Simulation summary

amorphous In-Ga-Zn oxide (In:Ga:Zn = 2:1:1), O atom (bonded to 1 In, 1 Ga and 1 Zn at 1.79 to 2.05 Å), defect-free, quenched sample 2
functional: LAK on r2SCAN geometries
remark: such values missed their lab check; a learned potential made the glass
quadrupole coupling C_Q of ¹⁷O: 4.93 MHz

low-density amorphous structure of InGaZnO4 at 5.24 grams per cubic centimetre, O atom (bonded to 2 In and 1 Ga; 1.64 Å from the defect) at interstitial H (charge -1; as a hydroxyl; nearest metals Ga at 2.5 Å, In at 2.6 Å, In at 2.9 Å, Ga at 2.9 Å and In at 3.0 Å)
functional: r2SCAN
remark: such values missed their lab check; a learned potential made the glass; metals trap two of the electrons, and in HSE06 such forms are almost never as stable as charge +1; includes a lasting rearrangement of the glass; the sign means little, as η is near 1
quadrupole coupling C_Q of ¹⁷O: 2.77 MHz
field-gradient asymmetry η: 0.93

In2O3 with an amorphous structure, O atom (bonded to 3 In; 3.13 Å from the defect) at interstitial H (charge -1; as a hydroxyl; nearest metals In at 2.6 Å, In at 2.7 Å, In at 2.8 Å, In at 2.9 Å and In at 3.0 Å)
functional: HSE06 on r2SCAN geometries
remark: such values missed their lab check; a learned potential made the glass; metals trap two of the electrons, and in HSE06 such forms are almost never as stable as charge +1; includes a lasting rearrangement of the glass
quadrupole coupling C_Q of ¹⁷O: 4.23 MHz

amorphous oxide with a metal composition of In:Ga:Zn = 2:1:2, O atom (bonded to 3 In at 2.02 to 2.18 Å), defect-free quenched configuration #3
functional: r2SCAN with semicore states
remark: such values missed their lab check; a learned potential made the glass
quadrupole coupling C_Q of ¹⁷O: 5.49 MHz

amorphous oxide with a metal composition of In:Ga:Zn = 2:1:3, O atom (bonded to 1 In, 1 Ga and 1 Zn at 1.87 to 2.22 Å), defect-free quenched configuration #2
functional: r2SCAN
remark: such values missed their lab check; a learned potential made the glass
quadrupole coupling C_Q of ¹⁷O: 4.26 MHz
field-gradient asymmetry η: 0.62

amorphous In-Ga-Zn oxide (In:Ga:Zn = 3:1:1), O atom (bonded to 2 In, 1 Ga and 1 Zn; 3.15 Å from the defect) at interstitial H (charge +1; as a hydroxyl; nearest metals In at 2.4 Å, In at 2.8 Å, Zn at 2.8 Å, In at 2.8 Å and In at 2.9 Å)
functional: HSE06 on r2SCAN geometries
remark: such values missed their lab check; a learned potential made the glass
quadrupole coupling C_Q of ¹⁷O: 2.80 MHz

amorphous oxide with a metal composition of In:Ga:Zn = 4:2:3, O atom (bonded to 4 In at 2.16 to 2.26 Å), defect-free quenched configuration #2
functional: LAK on r2SCAN geometries
remark: such values missed their lab check; a learned potential made the glass
quadrupole coupling C_Q of ¹⁷O: 2.25 MHz

amorphous In-Ga-O with In:Ga = 3:1, O atom (bonded to 2 In and 1 Ga; 3.13 Å from the defect) at interstitial H (charge -1; as a hydroxyl; nearest metals In at 2.6 Å, Ga at 2.8 Å, Ga at 2.8 Å, In at 2.9 Å and Ga at 3.0 Å)
functional: r2SCAN
remark: such values missed their lab check; a learned potential made the glass; it may ionize in a larger cell; metals trap two of the electrons, and in HSE06 such forms are almost never as stable as charge +1
quadrupole coupling C_Q of ¹⁷O: 4.53 MHz
field-gradient asymmetry η: 0.49

amorphous oxide with a metal composition of In:Ga:Zn = 5:1:6, O atom (bonded to 4 Zn; 2.75 Å from the defect) at interstitial H (charge +1; as a hydroxyl; nearest metals Zn at 2.5 Å, Zn at 2.6 Å, In at 2.6 Å, In at 2.6 Å and In at 2.8 Å)
functional: r2SCAN
remark: such values missed their lab check; a learned potential made the glass
quadrupole coupling C_Q of ¹⁷O: -2.73 MHz
field-gradient asymmetry η: 0.87

amorphous oxide with a metal composition of In:Ga:Zn = 5:1:3, O atom (bonded to 3 In and 1 Zn at 1.98 to 2.39 Å), defect-free quenched configuration #2
functional: r2SCAN
remark: such values missed their lab check; a learned potential made the glass
quadrupole coupling C_Q of ¹⁷O: 2.97 MHz
field-gradient asymmetry η: 0.81

amorphous oxide with a metal composition of In:Ga:Zn = 1:1:4, O atom (neighbours Zn at 1.94 Å (which has 4 O), Zn at 2.07 Å (4 O), Zn at 2.10 Å (4 O), In at 2.18 Å (4 O); 1.91 Å from the defect) at an O vacancy holding one H (charge -1; as H on metal; the missing O was bonded to 4 Zn; nearest metals Zn at 1.9 Å, Zn at 2.1 Å, Zn at 2.1 Å, Zn at 2.8 Å and Zn at 3.0 Å)
functional: r2SCAN
remark: such values missed their lab check; a learned potential made the glass; it may ionize in a larger cell; metals trap two of the electrons, and in HSE06 such forms are almost never as stable as charge +1; the sign means little, as η is near 1
quadrupole coupling C_Q of ¹⁷O: -3.15 MHz
field-gradient asymmetry η: 0.96

amorphous oxide with a metal composition of In:Ga:Zn = 3:1:2, O atom (bonded to 2 In, 1 Ga and 1 Zn at 1.81 to 2.48 Å), defect-free quenched configuration #2
functional: LAK on r2SCAN geometries
remark: such values missed their lab check; a learned potential made the glass
quadrupole coupling C_Q of ¹⁷O: -2.79 MHz